Simulation summary

dried amorphous SiO2, with strained, exposed Si and 1.4 free OH per nm², Si atom (bonded to 3 C and N; one of 2 alike) of intact adsorbed SiMe3(NHSiMe3), coverage 0.69 per nm² by r2SCAN ΔSCF on r2SCAN+rVV10 geometries (remark: not checked against measurements; one small patch, and a learned potential made the glass; the surface is metastable, as it has a lower form) => core-level Si 2p3/2 binding-energy shift (relative to Si bonded to N and 3 C in gaseous SiMe3(NHSiMe3)) 1.25 eV, initial-state part of the Si 2p3/2 shift (relative to Si bonded to N and 3 C in gaseous SiMe3(NHSiMe3)) 1.95 eV, final-state (screening) part of the Si 2p3/2 shift (relative to Si bonded to N and 3 C in gaseous SiMe3(NHSiMe3)) -0.70 eV
pristine Ru(0001), Si atom (in CH3Cl2Si; bonded to C and 2 Cl, and to Ru of the surface) of reacted SiMeCl3 (split into CH3Cl2Si (on Ru) and Cl (on Ru)), adsorbate coverage of 0.99 per nm² by RPBE ΔSCF on r2SCAN+rVV10 geometries (remark: not checked against measurements; other products may be lower) => core-level Si 2p3/2 binding-energy shift (relative to Si bonded to C and 3 Cl in gaseous SiMeCl3, after adding the adsorbate-free surface's work function) -3.24 eV